DFT results

Compound & Case & Method & Remark & Result \\
\hline
cubic BAs & complex of an As vacancy and H in an interstitial position, charge +1, C3v symmetry, local vibrational mode: the highest of 3 found about its light atoms, mainly a stretch of B-H & r2SCAN & - & mode frequency (harmonic) 2467 cm^-1; harmonic vibrational frequency (64-site supercell, single k-point) 2464 cm^-1; harmonic frequency with the defect's H replaced by D 1816 cm^-1; harmonic wavenumber ω for ¹⁰B labeling of a single ¹¹B site located 1.20 Å from the defect H atom 2477 cm^-1 \\
zircon-type ZrSiO4 & complex of Y replacing Zr and an O vacancy, defect charge of +1 & r2SCAN & such values missed their lab check & O 1s EB(defective) − EB(pristine) in the initial-state picture for an atom 2.1 Å from the defect centre 0.22 eV; initial-state ΔEB(O 1s), defective minus perfect crystal, for a single atom 2.4 Å from the defect centre (lower signed value of 2 site types there) -0.20 eV; initial-state O 1s core-level binding energy shift relative to the pristine crystal, averaged over 2 atoms at 2.4 Å from the defect center (higher value of 2 inequivalent site types at that distance) -0.05 eV; O 1s EB(defective) − EB(pristine) in the initial-state picture for an atom 2.5 Å from the defect centre -0.24 eV; Si 2p EB(defective) − EB(pristine) in the initial-state picture for an atom 3.0 Å from the defect centre 0.11 eV; O 1s ΔBE (initial state, defective minus perfect crystal, 2-atom average at 3.2 Å from the defect center) -0.09 eV \\